compound & space group & theory & computed band gap [eV] \\
\hline
C₈H₉NO₄S & P1̄ & hybrid DFT (HSE06) & 3.8 \\